{"formula": "BeGaSiN3", "sg": "P21", "xc": "r²SCAN", "remark": "no self-trapped carrier was found", "hole self-trapping energy [eV]": 0.00}
{"formula": "silica", "sg": "I-42d", "xc": "r2SCAN+rVV10", "hole self-trapping energy [eV]": 0.82, "depth of the self-trapped hole's level [eV]": 2.29}
{"formula": "Ho3Sb5O12", "sg": "I-43m", "xc": "r²SCAN", "hole self-trapping energy [eV]": 0.72, "depth of the self-trapped hole's level [eV]": 1.76}
{"formula": "Sr5V3O13", "sg": "P-6", "xc": "r2SCAN+rVV10", "hole self-trapping energy [eV]": 1.16, "depth of the self-trapped hole's level [eV]": 2.17}